* tetragonal ordered Hg0.25Zn0.75S (space group P-4m2, No. 115), +2.4% biaxial strain in the (001) plane: Stillinger-Weber (force field) strain energy 7.378 meV atom⁻¹, mean biaxial stress (tension positive) 2.421 GPa
* hexagonal TaPbSe2 (space group P-6m2, No. 187), -3% uniaxial strain along [11-20]: r²SCAN (remark: doubtful) strain energy 7.998 meV atom⁻¹
* tetragonal ordered Na3OBr0.5I0.5 (space group P4/mmm, No. 123), +1% biaxial strain in the (100) plane, other dimensions held: MACE-MPA-0 (machine-learned potential) strain energy 1.039 meV atom⁻¹, mean biaxial stress (tension positive) 0.782 GPa
* rhombohedral Ba3AsPO8 (space group R3m, No. 160), +4.5% uniaxial strain along [0001], other dimensions held: PBE strain energy 9.240 meV atom⁻¹, uniaxial stress (+ tensile, − compressive) 3.999 GPa
* orthorhombic ordered Cd0.5Mg0.5BrI (space group Pmm2, No. 25), +3.6% shear strain between [010] and [001]: PET-OMat-S+D3(BJ) (machine-learned potential) strain energy 1.036 meV atom⁻¹, τ_shear 0.252 GPa
* hcp cobalt (space group P6_3/mmc, No. 194), +3.6% biaxial strain in the (0001) plane: SevenNet-0 (machine-learned potential) strain energy 22.21 meV atom⁻¹, mean biaxial stress (tension positive) 9.307 GPa
* polar orthorhombic hafnium oxide (space group Pca2_1, No. 29), +0.75% biaxial strain in the (001) plane: PET-OMAD-S (machine-learned potential) strain energy 1.785 meV atom⁻¹, mean biaxial stress (tension positive) 3.446 GPa
* Ga3Al2PAs4 (space group R3m), +1% uniaxial strain along [0001]: PBE strain energy 0.861 meV atom⁻¹, uniaxial stress (+ tensile, − compressive) 1.256 GPa